zinc telluride (ZnTe) (P6422, no. 181), Pb substituting for Zn (Pb_Zn), 1-in-12 replacement / optB88-vdW (remark: doubtful: it includes the strain energy of another functional's geometry) / ΔE_sub 0.6 eV